At the HSE06 level, ZrS$_{2}$O$_{8}$ (C2/m) (with the lattice vectors of PtS$_{2}$O$_{8}$) shows a calculated direct band gap of 5.405 eV and a median energy of optical excitations of 12.88 eV.
At the r2SCAN level, Nb$_{6}$GaPt (Pm$\bar{3}$) shows a mean density of states in a window of roughly ±0.2 eV centred on E$_{F}$ of 1.411 states/eV per atom.